DFT results

Task: estimate the PET-OMat-S (machine-learned potential) result for NiAs-type ScTe.
Answer: cell volume per atom 26.0 Å3/atom

Task: estimate the vdW-DF-C09 result for La2Ag3Ni3Al4 (space group Amm2, orthorhombic).
Answer: cell volume per atom 17.8 Å3/atom

Q: What does PBE0@PBE give for a two-dimensional crystal of BaIn2Te4 (at the lattice parameters of BaBi2Te4)?
A: The E_vac − E_CBM is 4.60 eV.

Task: estimate the GGA-PBEsol result for B8NAs4Sb3 (space group P3m1).
Answer: ΔH_f 0.33 eV per atom

Q: What does GGA-PBE give for chalcopyrite MgSiN2?
A: The effective mass of electrons is 0.43 m_e.

Task: estimate the GGA-PBEsol result for a two-dimensional crystal of CdI2.
Answer: average in-plane Young's modulus Y_2D 24.38 N/m

Q: What does PET-OMat-S (machine-learned potential) give for cubic perovskite KMnF3 (space group Pm-3m, cubic) (-2% biaxial strain parallel to (001))?
A: The total energy per atom referenced to zero strain is 5.127 meV per atom and the average in-plane normal stress (+ tensile, − compressive) is -2.764 GPa.

Q: What does GGA-PBE give for AlInSiGeO7 (space group P1)?
A: The crystallographic density D_x is 4.655 g/cm3, the avg. NN distance r_NN is 1.746 angstrom, the lattice parameter along the a axis is 4.744 angstrom, the cell length b is 5.273 angstrom, the c is 5.330 angstrom and the average distance from the Al site to its 6 nearest neighbors is 1.946 angstrom.